formula & symmetry & case & method & remark & result \\
\hline
MgHgS2 (010) & Cm, monoclinic & film thickness 9.4 Å & GGA-PBEsol & doubtful: the cell's symmetry or starting geometry may have kept it from a lower structure & theoretical direct gap Eg,dir 1.439 eV \\
Nb8Fe & Fmmm, orthorhombic & - & r²SCAN & - & D(E) averaged from about 0.2 eV below to about 0.2 eV above EF 0.979 states/eV per atom \\
Na2Li2SrP2 (11-20) & R-3m, rhombohedral & film thickness 4.4 Å & HSE12s & - & theoretical direct gap Eg,dir 1.077 eV \\
BaPt (11-20) & P63/mmc, hexagonal & film thickness 12.5 Å & GGA-PBEsol & - & surface energy σ 0.7 J m⁻² \\
Fe7Ni3 & - & (100) surface slab, ~13 Å thick ({110} of the parent cubic lattice), outermost Fe replaced by Co & GGA-PBEsol & - & D(E) averaged from about 0.2 eV below to about 0.2 eV above EF 1.137 states/eV per atom; spin polarization around the Fermi energy -34.47 %; highest spin magnetic moment among all atomic sites 2.517 μ_B \\
HfZrCoAs & P21/m, monoclinic & - & HSE & - & D(E) averaged from about 0.2 eV below to about 0.2 eV above EF 0.475 states/eV per atom \\
ZrRhGa (10-10) & P-62m, hexagonal & film thickness 18.7 Å & r2SCAN+SOC & - & D(E) averaged from about 0.2 eV below to about 0.2 eV above EF 0.593 states/eV per atom \\
HPbOI & - & P atom occupying an O lattice site in a sheet, 16.7% P substitution & r2SCAN+rVV10 & doubtful & net μ_spin per cell 0.500 μ_B; highest spin magnetic moment among all atomic sites 0.062 μ_B \\
AgNiS2 (11-20) & P63/mmc, hexagonal & film thickness 5.0 Å & SG4 & - & D(E) averaged from about 0.2 eV below to about 0.2 eV above EF 0.554 states/eV per atom \\
Ba2SrAu3In9 & Fmm2, orthorhombic & - & r²SCAN & - & average distance from Sr to its 16 nearest neighbors 3.726 Å \\
AlB2-type zirconium diboride & - & Ru atom occupying a Zr lattice site, 1 out of 8 & GGA-PBEsol & - & ΔE_sub 4.0 eV \\
Cd2Zn3Se5 (11-20) & R3m, rhombohedral & film thickness 4.1 Å & WC & doubtful: it includes the strain energy of another functional's geometry & surface energy σ 0.3 J m⁻² \\
Pt8Ga & I4/mmm, tetragonal & - & r²SCAN & - & D(E) averaged from about 0.2 eV below to about 0.2 eV above EF 0.920 states/eV per atom \\
Ag3PSe4 & P-43n, cubic & Mo atom occupying a P lattice site, 1 out of 4 & GGA-PBEsol & doubtful: the moment doesn't fit the electron count, so bands are partly filled on this k-mesh & net μ_spin per cell 0.769 μ_B; highest spin magnetic moment among all atomic sites 0.342 μ_B \\
Zn8S4Se3Te & Pmm2, orthorhombic & - & HSE & - & theoretical largest spacing between adjacent energy levels near the Fermi level 1.857 eV; theoretical HOMO-LUMO gap 1.857 eV \\
Al7As3Sb4 & R3m & neutral Sb vacancy (site 3 of 4), 42-atom cell, from the pure elements & LDA & doubtful: it includes the strain energy of another functional's geometry & formation enthalpy 3.5 eV \\